At the rev-vdW-DF2 level, atomic iodine on the Si-terminated (011) surface of IrSi (lattice axes b < a < c), precovered with 8.9 I atoms per nm² (1.57 nm² of surface per periodic cell) (remark: the layer rearranges into a higher form than its reference, and a lower one may exist) shows a d_min(I–Ir), adsorbate I to surface Ir of 2.67 Å.
At the transition-state theory on rev-vdW-DF2 with r2SCAN+rVV10's prefactor level, an isolated Sn adatom on the bare GaN(10-10) surface (remark: the same calculation in r2SCAN+rVV10 missed its lab check on barriers; assumes that the spin changes freely along the path) shows a hopping rate per path in the second easiest direction at 25 °C of 8.5e-13 s⁻¹, a hopping rate per path in the second easiest direction at 100 °C of 7.2e-08 s⁻¹, a hopping rate per path in the second easiest direction at 250 °C of 0.030 s⁻¹ and a hopping rate per path in the second easiest direction at 400 °C of 39 s⁻¹.